Crystal; Space group; Functional; Remark; Electron effective mass [electron masses]
BaCu2GeS3Se; P1; GGA-PBEsol; -; 0.43
tetragonal GaNbO₄; I4₁md; GGA-PBEsol; -; 1.02
Li2MgSnSe4; P2/m; HSE; -; 0.42
tetragonal MgAg₂SiTe₄; I4̄; AK13; doubtful; 0.29
Fr2Se2S; Cmc21; GGA-PBEsol; -; 0.55
SnPt2S2Se4; C2; r²SCAN+D3(BJ); doubtful; 0.68
triclinic Bi₂SnSe₅; P1; TM; -; 0.55
monoclinic Sn₄GeSi₃; Cm; r²SCAN; doubtful; 0.05
rhombohedral ZnAl₂HfO₆; R3; r²SCAN; -; 0.47
monoclinic SrGe₂I₆; C2/m; SOGGA; -; 0.47
rhombohedral MgCd₂ZnS₄; R3m; r²SCAN+D4; -; 0.19
tetragonal NaAlSe₂; I4̄2d; r²SCAN; -; 0.24